DFT results

amorphous InGaZnO4 with a low mass density of 5.53 g cm⁻³, H atom (of a hydroxyl; nearest O at 0.972 and 2.15 Å; its O has Ga at 1.95 Å (which has 4 O), Zn at 2.19 Å (4 O), In at 2.39 Å (6 O)) at interstitial H (charge -1; as a hydroxyl; nearest metals In at 2.5 Å, Ga at 2.5 Å, Ga at 2.6 Å, Zn at 2.6 Å and In at 3.1 Å) by LAK on r2SCAN geometries (remark: such values missed their lab check, which had only other elements; a learned potential made the glass; metals trap two of the electrons, and in HSE06 such forms are almost never as stable as charge +1; includes a lasting rearrangement of the glass) → ²H quadrupole coupling constant C_Q 0.278 MHz, quadrupolar asymmetry 0.03